{"formula": "fcc Cu Σ27 (1 -4 1)/(-11 -4 5) asymmetric grain boundary (θ = 35.4°) with interstitial C", "case": "site ranked 1 of 65 from the most stable by a learned potential, 1.23 solute atoms per nm²", "xc": "r2SCAN + Landauer transport", "remark": "this method missed its lab check on pure metals' clean boundaries; the solute changed the boundary's structure", "impurity-induced excess boundary resistance (resistance × area) [fΩ m²]": 0.114, "resistance-area product [fΩ m²]": 0.281, "mean electron reflectance [%]": 24.1, "specific Landauer conductance (per unit area) [×10¹⁵ S/m²]": 0.8581}
{"formula": "O vacancy in a stack of amorphous Al2O3 sandwiched between TiN(001) electrodes", "case": "3.8 Å from the electrode's outer plane at interface 1, in the amorphous Al2O3, at a site bonded to 3 Al, 8.6×10¹³ per cm²", "xc": "HSE06", "remark": "one site in one model", "nearest Al-Al distance spanning the vacancy [Å]": 2.70}
{"formula": "isolated neutral Mn–Sn diatomic system", "case": "lowest electronic state found, the interaction energy over the bare nuclei's repulsion", "xc": "scalar-relativistic r2SCAN", "remark": "not checked against measurements", "Coulomb screening function at an internuclear distance of 2.2 Å": -0.000152, "Coulomb screening function at an internuclear distance of 2.4 Å": -0.000248}
{"formula": "Co_3 cluster on 1L-MoSe2", "case": "unreacted with the surface", "xc": "PBEsol", "remark": "the same calculation in r2SCAN+rVV10 missed its lab check; rests on an intact structure that is metastable against reacting with the surface; the flat form isn't level", "energy of the heaped or upright form less the flat-lying form [eV]": 0.09}
{"formula": "isolated neutral Mo–Bi diatomic system", "case": "lowest electronic state found, relative to the separate atoms", "xc": "scalar-relativistic r2SCAN", "remark": "not checked against measurements", "interaction energy ΔE_int at 0.9 Å [eV]": 475.6, "interaction energy ΔE_int at 1 Å [eV]": 304.1, "interaction energy ΔE_int at 1.1 Å [eV]": 200.3}
{"formula": "α-cristobalite SiO2(101) with 4.9 ≡Si-OH per nm² (one OH per surface Si bearing it)", "case": "etch step (*O)3Si(CH3) + O(g) → (*O)3Si(CH2•) + OH(g) (O• taking H), 1.63 nm² cell", "xc": "ωB97M-V//r2SCAN+rVV10", "remark": "not checked against measurements", "adsorption energy of the reactant in the initial state, negative when bound [eV]": -0.15, "ΔEr from isolated reactants to desorbed products [eV]": 0.09, "ΔE_rxn (separated reactants → adsorbed products, before desorption) [eV]": -0.33, "energy to desorb the gaseous product [eV]": 0.42}
{"formula": "amorphous-phase Hf2Si2O5N2", "case": "reaction Hf-N + H2O → Hf-OH + H-N of one molecule with one Hf-N bond, at one 2.17 Å bond picked as typical, with the attacked Hf bonded to 3 N and 5 O, and the leaving N to 1 Si and 3 Hf at angles of 90°, 109° and 125° to the bond, at the transition state", "xc": "r2SCAN+rVV10", "remark": "a learned potential made the glass; other bonds change too; the attacked bond doesn't fully break; a higher saddle may lie on the way", "partial charge of the attacked hafnium from Bader analysis [e]": 2.53, "leaving N Bader charge [e]": -1.93, "atoms-in-molecules (AIM) net charge of the molecule's oxygen [e]": -1.33, "net Bader charge on the transferring H [e]": 0.52}
{"formula": "clean Ru(0001)", "case": "methoxo(methyl)bis(methylcyclopentadienyl)hafnium adsorbed on a full inhibitor layer of ethanol (bound by EtOH → C2H5O* + ½ H2; 5.7 per nm²), 1.57 nm² cell", "xc": "optB88-vdW//r2SCAN+rVV10", "remark": "not checked against measurements", "adsorption energy of the intact molecule, negative when bound [eV]": -0.83}
{"formula": "AlN, layered hexagonal, buckling suppressed by constraint, Sc dopant on 8.33% of cation sites", "case": "clamped to the wurtzite phase's (0001) plane at +3% biaxial strain, one quasi-random Al44Sc4N48 cell", "xc": "r2SCAN+rVV10", "ECN(Al)": 4.2, "mean Al bond length [Å]": 1.904, "ECN(Sc)": 4.7, "mean Sc bond length [Å]": 2.058, "ECN(N)": 4.2, "mean N bond length [Å]": 1.914}
{"formula": "(221) twin boundary in the monoclinic phase of HfO2", "xc": "PBEsol", "remark": "from thin grains and few k-points, so it can be tenths of an eV off; the two grains' band edges are offset, which narrows the gap", "highest occupied state energy referenced to the bulk valence-band maximum [eV]": -0.03, "lowest unoccupied level relative to the bulk conduction band minimum [eV]": 0.02}
{"formula": "silicon (Si)", "case": "rhenium interstitial defect, in its lowest form at each charge", "xc": "HSE06", "defect level E(+1/0) − Ev, hydrostatic strain with ΔV/V₀ = -1.5% [eV]": 0.757, "defect level E(+1/0) − Ev, hydrostatic strain with ΔV/V₀ = +1.5% [eV]": 0.790, "(+1/0) charge transition level above the VBM at -2% biaxial strain in the (001) plane [eV]": 0.630, "(+1/0) charge transition level above the VBM at +2% biaxial strain in the (001) plane [eV]": 0.619, "ε(+1/0) − E_VBM under [110] uniaxial stress at -1% strain [eV]": 0.691, "ε(+1/0) − E_VBM under [110] uniaxial stress at +1% strain [eV]": 0.739}
{"formula": "zinc blende Ge0.5Si0.5", "case": "iron interstitial defect, ordered model, neutral, 2 unpaired electrons, 1e20 defects/cm³", "xc": "r2SCAN + T-matrix and Boltzmann transport", "remark": "this method missed its lab check; leaves out scattering by the defect's spin or reorientation; the real, disordered material conducts heat much less well", "average inverse relaxation time for phonon-defect scattering at 0.5 THz (force-constant change ΔK only) [ns⁻¹]": 0.0011, "average inverse relaxation time for phonon-defect scattering at 1 THz (force-constant change ΔK only) [ns⁻¹]": 0.021, "average inverse relaxation time for phonon-defect scattering at 1.5 THz (force-constant change ΔK only) [ns⁻¹]": 0.16, "average inverse relaxation time for phonon-defect scattering at 2 THz (force-constant change ΔK only) [ns⁻¹]": 1.1, "average inverse relaxation time for phonon-defect scattering at 3 THz (force-constant change ΔK only) [ns⁻¹]": 24, "average inverse relaxation time for phonon-defect scattering at 4 THz (force-constant change ΔK only) [ns⁻¹]": 22}
{"formula": "[Cu(H2O)6]²⁺(aq) + C2H6O2(aq) ⇌ [Cu(C2H6O2)(H2O)5]²⁺(aq) + H2O", "case": "ligand, in any protonation state: ethylene glycol", "xc": "r2SCAN-D4/SMD//B3LYP-D4 with no outer waters", "remark": "the same calculation in ωB97M-V/SMD missed its lab check; the method's mean absolute error on like measurements is 8.8 log units", "log10 of the association constant at 25 °C": 0.8}
{"formula": "SnCu2Te3", "sg": "Imm2, orthorhombic", "case": "r2SCAN structure, axes a < c < b", "xc": "PBEsol", "remark": "without dispersion, so weakly bound layers or chains may lie too far apart; it has a gap, or nearly one, in some functional, so may be no metal", "Sharvin conductance per unit area through the (001) plane [×10¹⁵ S/m²]": 0.0508, "Sharvin conductance per unit area through the (100) plane [×10¹⁵ S/m²]": 0.0658, "Sharvin conductance per unit area through the (010) plane [×10¹⁵ S/m²]": 0.0376, "Sharvin conductance per unit area through the (110) plane [×10¹⁵ S/m²]": 0.0637, "Sharvin conductance per unit area through the (101) plane [×10¹⁵ S/m²]": 0.0630, "Sharvin conductance per unit area through the (011) plane [×10¹⁵ S/m²]": 0.0515}
{"formula": "titanium trialuminide (Al3Ti)", "sg": "I4/mmm, tetragonal", "case": "titanium-on-aluminum antisite, site of multiplicity 4 and symmetry -4m2, D022 structure", "xc": "r2SCAN + dilute-defect thermodynamics with r2SCAN vibrations", "remark": "not checked against measurements; uses lower magnetic states in which it wasn't relaxed", "log10 ceq (per lattice site) at 400 °C, stoichiometric composition": -13.2, "log₁₀ of the thermal-equilibrium defect concentration per lattice site at 400 °C for an 0.2 at.% Al excess": -20.3, "log₁₀ of the thermal-equilibrium defect concentration per lattice site at 400 °C for an 0.2 at.% Ti excess": -6.2}
{"formula": "an O vacancy near the interface of monoclinic ZrO2(001) on amorphous SiO2", "case": "4.9 Å into the amorphous SiO2 from interface 1, at a site bonded to 2 Si", "xc": "HSE06", "remark": "one site in one model", "total spin magnetic moment (q = +1) [μB]": 1, "d_min(Si–Si) across the vacancy, q = +1 [Å]": 3.18, "peak single-atom spin from Hirshfeld population analysis, on Si, in the +1 charge state [μB]": 0.36}